Crystal, Symmetry, Case, Method, Density of states within about 0.2 eV of the Fermi energy [states/eV per atom]
monoclinic HfTaS2Te2, #10, "2D slab, 1-layer", rev-vdW-DF2, 0.564